* ZnTe (F-43m, cubic), +1.2% biaxial strain in the (001) plane: WC mean electron effective mass 0.07 electron masses [expt.: unstrained ZnTe (cubic, F-43m): electron mass = 0.122 m_e]
* Cu$_{4}$In$_{3}$AlO$_{8}$ (C2/m, monoclinic): vdW-DF-cx mean electron effective mass 0.47 electron masses